Calculated properties

When I41/amd TiO2 (anatase) as a freestanding (101) slab 6 cation layers thick (2×1 cell, bare, doped with 2 In for Ti and 1 O vacancy per 39 Å² cell, dopants in the middle layers) is calculated with LDA on r2SCAN+rVV10 geometries (remark: not checked against measurements), the solution energy (taking up bixbyite In2O3 and giving off rutile TiO2) is 1.429 eV per In and the magnitude of the change on doping in the vacuum-level step is 0.02 eV.